DFT (r2SCAN) run on cubic CGGG (Ia-3d) finished: mean phonon frequency (Ca) = 234 cm-1, mean phonon frequency (Ga) = 228 cm-1, mean phonon frequency (Ge) = 302 cm-1, mean phonon frequency (O) = 470 cm-1
DFT (r2SCAN) run on monoclinic P2Te2O9 (Cc) finished: mean phonon frequency (P) = 630 cm-1, mean phonon frequency (Te) = 174 cm-1, mean phonon frequency (O) = 483 cm-1